First-principles data

| formula | space group | system | functional | remark | result |
|---|---|---|---|---|---|
| InP | F-43m | recoiling In atom, E_PKA = 11.9 eV, single run, coordination 4 P, 144-atom box, 0 K, recoil angle ≈3° to [111] and 3° to a PKA-to-neighbor bond vector, impact parameter b = 0.1 Å for P 2.5 Å ahead | PBEsol on r2SCAN geometries | not checked against measurements | excess potential energy ΔE_pot over the pristine lattice at the trajectory's highest-energy snapshot 8.95 eV |
| SiC | F-43m | recoiling C atom, E_PKA = 35.7 eV, one run, T = 0 K, 184 atoms, CN = 4 (Si), initial velocity along [-0.2 -1 -0.57], 29° off the PKA→bonded neighbor vector, impact parameter b = 0.9 Å to Si 1.6 Å ahead | r2SCAN molecular dynamics | - | E_pot(t = 2.35 fs) − E_pot(perfect crystal) 5.10 eV; E_pot(t = 3.31 fs) − E_pot(perfect crystal) 10.34 eV; E_pot(t = 4.84 fs) − E_pot(perfect crystal) 16.08 eV; E_pot(t = 7.31 fs) − E_pot(perfect crystal) 10.51 eV; E_pot(t = 10.6 fs) − E_pot(perfect crystal) 12.46 eV; E_pot(t = 16.37 fs) − E_pot(perfect crystal) 22.01 eV |
| GaN | P63mc | recoiling N atom, wurtzite, PKA bonded to 4 Ga, 192-atom supercell at 0 K, recoil direction [0.45 -1 0.55 0.56], 32° from the direction to a bonded neighbor, impact parameter 1.0 Å with the Ga atom 1.6 Å ahead, single trajectory at a PKA energy of 15.7 eV | r2SCAN molecular dynamics | - | E_pot(t = 26.14 fs) − E_pot(perfect crystal) 10.53 eV; E_pot(t = 39.17 fs) − E_pot(perfect crystal) 12.53 eV; E_pot(t = 59.54 fs) − E_pot(perfect crystal) 12.62 eV; E_pot(t = 87.34 fs) − E_pot(perfect crystal) 13.54 eV; E_pot(t = 131.26 fs) − E_pot(perfect crystal) 11.65 eV; E_pot(t = 197.24 fs) − E_pot(perfect crystal) 11.11 eV |
| MoS2 | - | recoiling Mo atom, 2H polytype, bonded to 6 S, 150-atom cell at 0 K, at r2SCAN+rVV10's lattice, kicked about 3° off [0001], 48° from pointing at a bonded neighbour, on a line that passes 0.2 Å from the S atom 4.7 Å ahead, one trajectory after a recoil of 15.7 eV | HSE06 on r2SCAN geometries | not checked against measurements | excess potential energy ΔE_pot over the pristine lattice at the trajectory's highest-energy snapshot 13.05 eV |
| AlSb | F-43m | recoiling Al atom, E_PKA = 18.8 eV, one run, T = 0 K, 144 atoms, CN = 4 (Sb), initial velocity along [-1 -0.72 0.65], 11° off the PKA→bonded neighbor vector, impact parameter b = 0.5 Å to Sb 2.6 Å ahead | RPBE on r2SCAN geometries | not checked against measurements | excess potential energy ΔE_pot over the pristine lattice at the trajectory's highest-energy snapshot 14.67 eV |
| Si2N2O | - | recoiling O atom, sinoite structure, axes c < b < a, bonded to 2 Si, 200-atom cell at 0 K, kicked about 3° off [100], 18° from pointing at a bonded neighbour, on a line that passes 0.5 Å from the Si atom 1.6 Å ahead, one trajectory after a recoil of 35.7 eV | r2SCAN molecular dynamics | - | E_pot(t = 27.63 fs) − E_pot(perfect crystal) 19.38 eV; E_pot(t = 42.29 fs) − E_pot(perfect crystal) 24.72 eV; E_pot(t = 62.03 fs) − E_pot(perfect crystal) 27.85 eV; E_pot(t = 93.98 fs) − E_pot(perfect crystal) 25.17 eV; E_pot(t = 139.11 fs) − E_pot(perfect crystal) 19.07 eV; E_pot(t = 208.19 fs) − E_pot(perfect crystal) 19.48 eV |
| Sb2Te3 | - | recoiling Te atom, tetradymite structure, bonded to 6 Sb, 140-atom cell at 0 K, at r2SCAN+rVV10's lattice, kicked about 3° off [11-20], 45° from pointing at a bonded neighbour, on a line that passes 0.2 Å from the Te atom 4.3 Å ahead, one trajectory after a recoil of 22.6 eV | DFT (r2SCAN) | not checked against measurements | excess potential energy ΔE_pot over the pristine lattice at the trajectory's highest-energy snapshot 14.66 eV |
| SiO2 | - | recoiling Si atom, alpha-quartz lattice, 180-atom simulation box at 0 K, single 32.6 eV recoil event along [-0.41 0.18 0.24 -1] from a site 4-fold coordinated by O, 51° off head-on with a bonded neighbor, O atom 1.1 Å along and 1.2 Å off the launch line | r2SCAN molecular dynamics | - | E_pot(t = 413.59 fs) − E_pot(perfect crystal) 14.18 eV |
| GaSb | F-43m | recoiling Sb atom, E_PKA = 15.7 eV, one run, T = 0 K, 144 atoms, CN = 4 (Ga), initial velocity ≈3° off [110] and 33° off the PKA→bonded neighbor vector, impact parameter b = 0.2 Å to Sb 4.3 Å ahead | r2SCAN molecular dynamics | - | E_pot(t = 864.79 fs) − E_pot(perfect crystal) 6.84 eV; E_pot(t = 1292.29 fs) − E_pot(perfect crystal) 6.49 eV |
| GaP | F-43m | recoiling Ga atom, E_PKA = 14.3 eV, single run, coordination 4 P, 144-atom box, 0 K, recoil angle ≈3° to [111] and 3° to a PKA-to-neighbor bond vector, impact parameter b = 0.1 Å for P 2.4 Å ahead | PBEsol on r2SCAN geometries | not checked against measurements | excess potential energy ΔE_pot over the pristine lattice at the trajectory's highest-energy snapshot 10.80 eV |
| AlAs | F-43m | recoiling As atom, 46.9 eV PKA bonded to 4 Al, 144-atom supercell, 0 K, recoil along [-0.08 -1 -0.75], 33° from the direction to a bonded neighbor, impact parameter 0.6 Å relative to the As atom 4.0 Å ahead, single trajectory | r2SCAN molecular dynamics | - | E_pot(t = 675.47 fs) − E_pot(perfect crystal) 24.54 eV; E_pot(t = 1011.42 fs) − E_pot(perfect crystal) 19.89 eV; E_pot(t = 1517.87 fs) − E_pot(perfect crystal) 16.62 eV |
| InGaZnO4 | - | recoiling O atom, layered, Ga/Zn-ordered structure, axes b < a < c, bonded to 1 Ga and 3 In, 182-atom cell at 0 K, kicked along [1 -0.25 -0.31], 65° from pointing at a bonded neighbour, on a line that passes 0.7 Å from the O atom 4.5 Å ahead, one trajectory after a recoil of 13.1 eV | r2SCAN molecular dynamics | may be off, as a trajectory didn't conserve energy well; may depend on the k-points and the cell's size | E_pot(t = 314.15 fs) − E_pot(perfect crystal) 8.32 eV |
| BN | - | recoiling B atom, hexagonal BN structure, atom with 3 N neighbours, 192 atoms at 0 K, lattice from r2SCAN+rVV10, recoil direction [0.37 -1 0.63 0.62] (58° from a bond), passing 0.6 Å from the N atom 4.1 Å along the path, one run with a 39.1 eV recoil | RPBE on r2SCAN geometries | not checked against measurements | excess potential energy ΔE_pot over the pristine lattice at the trajectory's highest-energy snapshot 29.72 eV |